Computed values

ZnSnO2 (P4mm) was studied in rev-vdW-DF2, where its elastic constant C11 equals 92.08 GPa, its elastic constant C12 equals 84.68 GPa, its elastic constant C13 equals 7.75 GPa, its elastic constant C33 equals 17.11 GPa and its elastic constant C44 equals -4.74 GPa. Within EAM (force field), NiCu2Al3 (P4/mmm) (remark: doubtful: it relaxed to a cell whose proportions differ from the given one's by over 8%) is found to have an elastic constant C11 of 37.46 GPa, an elastic constant C12 of 79.12 GPa, an elastic constant C13 of 81.07 GPa, an elastic constant C33 of 154.9 GPa and an elastic constant C44 of 41.12 GPa. Within SevenNet-l3i5 (machine-learned potential), CsNaSnF6 (P3m1) is found to have an elastic constant C11 of 32.76 GPa, an elastic constant C12 of 4.25 GPa, an elastic constant C13 of 6.10 GPa, an elastic constant C33 of 29.95 GPa and an elastic constant C44 of -3.97 GPa. PbMoCSn (P3m1) was studied in PET-OMat-S (machine-learned potential), where its elastic constant C11 equals 82.06 GPa, its elastic constant C12 equals 57.30 GPa, its elastic constant C13 equals 28.11 GPa, its elastic constant C33 equals 48.89 GPa and its elastic constant C44 equals -8.29 GPa. Within PBE+D3(BJ), MnCl2 (P42/nmc) (on the lattice of ZnCl2) is found to have an elastic constant C11 of 46.91 GPa, an elastic constant C12 of 12.26 GPa, an elastic constant C13 of 20.26 GPa, an elastic constant C33 of 28.19 GPa, an elastic constant C44 of 7.21 GPa and a largest spin moment on one atom of 4.276 μB. CrFeCoCu (F-43m) was studied in PET-OMat-S (machine-learned potential), where its elastic constant C11 equals 138.2 GPa, its elastic constant C12 equals 183.4 GPa and its elastic constant C44 equals 86.39 GPa. cubic Ag2O was studied in r²SCAN, where its elastic constant C11 equals 83.64 GPa, its elastic constant C12 equals 82.35 GPa and its elastic constant C44 equals -0.94 GPa. Within MACE-MPA-0 (machine-learned potential), LaYO3 (P3m1) is found to have an elastic constant C11 of 186.0 GPa, an elastic constant C12 of 132.7 GPa, an elastic constant C13 of 80.82 GPa, an elastic constant C33 of 138.8 GPa and an elastic constant C44 of 62.39 GPa.